Simulation summary

CdI2-type cobaltous iodide | r²SCAN+U+rVV10 | average Co Bader charge: 0.94 e | average I Bader charge: -0.47 e
At6Cs2LiY [Fm-3m, no. 225] | r²SCAN+rVV10 | average Cs Bader charge: 0.84 e | average Li Bader charge: 0.90 e | average Y Bader charge: 1.89 e | average At Bader charge: -0.75 e
cubic tantalum(III) nitride | DFT-r2SCAN | average Ta Bader charge: 1.95 e | average N Bader charge: -1.95 e
In2Pd9Sn [P4/mmm, no. 123] | DFT-r2SCAN | average Pd Bader charge: -0.29 e | average In Bader charge: 0.85 e | average Sn Bader charge: 0.89 e